DFT results

compound & symmetry & theory & average nearest-neighbor distance at the 4-coordinate Be site [angstrom] \\
\hline
Mg3BeZn2S6 & Cm & DFT-PBEsol & 2.178 \\
BeCdHg4Zn2Te8 & Cm & DFT-r2SCAN & 2.544 \\